First-principles data

| formula | symmetry | theory | dNN(Co–Al) [Å] | NN Al–Al separation [Å] | dNN(Zr–Al) [Å] |
|---|---|---|---|---|---|
| Zr2CoAl8 | P4/mmm | r²SCAN | 2.41 | 2.57 | 2.88 |